{"compound": "V4CrFe", "space_group": "P4/mmm", "method": "DFT (r2SCAN)", "wavelength (dip in reflectance) [nm]": 440, "reflectance (dip in reflectance) [%]": 54}
{"compound": "Ti2Pd6Cu", "space_group": "Fmmm", "method": "DFT (r2SCAN)", "wavelength (dip in reflectance) [nm]": 620, "reflectance (dip in reflectance) [%]": 56}
{"compound": "La2RhPd3Sn4", "space_group": "P-4m2", "method": "DFT (r2SCAN)", "wavelength (dip in reflectance) [nm]": 450, "reflectance (dip in reflectance) [%]": 35}
{"compound": "Sr2AgIn6", "space_group": "P-3m1", "method": "DFT (r2SCAN)", "wavelength (dip in reflectance) [nm]": 430, "reflectance (dip in reflectance) [%]": 59}
{"compound": "LaCuAu", "space_group": "P-6m2", "method": "DFT (r2SCAN)", "wavelength (dip in reflectance) [nm]": 510, "reflectance (dip in reflectance) [%]": 39}
{"compound": "ReBe22", "space_group": "Fd-3m", "method": "DFT (r2SCAN)", "wavelength (dip in reflectance) [nm]": 580, "reflectance (dip in reflectance) [%]": 51}
{"compound": "Mg3Zn2In", "space_group": "P4/mmm", "method": "DFT (r2SCAN)", "wavelength (dip in reflectance) [nm]": 600, "reflectance (dip in reflectance) [%]": 74}
{"compound": "NiCu5Al2", "space_group": "P4/mmm", "method": "DFT (r2SCAN)", "wavelength (dip in reflectance) [nm]": 470, "reflectance (dip in reflectance) [%]": 43}
{"compound": "Cu4Al", "space_group": "I4/m", "method": "DFT (r2SCAN)", "wavelength (dip in reflectance) [nm]": 480, "reflectance (dip in reflectance) [%]": 35}
{"compound": "Y6Pd13Ga4", "space_group": "Im-3m", "method": "DFT (r2SCAN)", "wavelength (dip in reflectance) [nm]": 510, "reflectance (dip in reflectance) [%]": 42}
{"compound": "Y6SnSe5", "space_group": "C2/m", "method": "r2SCAN+rVV10", "wavelength (dip in reflectance) [nm]": 670, "reflectance (dip in reflectance) [%]": 20}
{"compound": "Sr5CaMg6", "space_group": "Immm", "method": "DFT (r2SCAN)", "wavelength (dip in reflectance) [nm]": 700, "reflectance (dip in reflectance) [%]": 52}
{"compound": "ScHfPTe", "space_group": "R3m", "method": "DFT (r2SCAN)", "wavelength (dip in reflectance) [nm]": 480, "reflectance (dip in reflectance) [%]": 36}
{"compound": "Zr6InSb2", "space_group": "P-62m", "method": "DFT (r2SCAN)", "wavelength (dip in reflectance) [nm]": 480, "reflectance (dip in reflectance) [%]": 41}
{"compound": "Y6InAs2Te3", "space_group": "C2/m", "method": "r2SCAN+rVV10", "wavelength (dip in reflectance) [nm]": 580, "reflectance (dip in reflectance) [%]": 28}
{"compound": "Y2P", "space_group": "Pnma", "method": "DFT (r2SCAN)", "wavelength (dip in reflectance) [nm]": 520, "reflectance (dip in reflectance) [%]": 33}
{"compound": "Zr2NbRh5", "space_group": "Pbam", "method": "DFT (r2SCAN)", "wavelength (dip in reflectance) [nm]": 480, "reflectance (dip in reflectance) [%]": 51}
{"compound": "Sc2WMoC3", "space_group": "Cm", "method": "DFT (r2SCAN)", "wavelength (dip in reflectance) [nm]": 440, "reflectance (dip in reflectance) [%]": 38}
{"compound": "Hf4Ir5Zn", "space_group": "P4/mmm", "method": "DFT (r2SCAN)", "wavelength (dip in reflectance) [nm]": 500, "reflectance (dip in reflectance) [%]": 41}
{"compound": "BaCoZnP", "space_group": "P4/nmm", "method": "r2SCAN+rVV10", "wavelength (dip in reflectance) [nm]": 520, "reflectance (dip in reflectance) [%]": 45}
{"compound": "Cu2GeTe2S", "space_group": "Imm2", "method": "DFT (r2SCAN)", "wavelength (dip in reflectance) [nm]": 550, "reflectance (dip in reflectance) [%]": 25}
{"compound": "BaPt3GeP", "space_group": "Cmcm", "method": "DFT (r2SCAN)", "wavelength (dip in reflectance) [nm]": 520, "reflectance (dip in reflectance) [%]": 42}
{"compound": "LaAuSi", "space_group": "P-6m2", "method": "DFT (r2SCAN)", "wavelength (dip in reflectance) [nm]": 610, "reflectance (dip in reflectance) [%]": 35}
{"compound": "NbWZn4", "space_group": "F-43m", "method": "DFT (r2SCAN)", "wavelength (dip in reflectance) [nm]": 620, "reflectance (dip in reflectance) [%]": 49}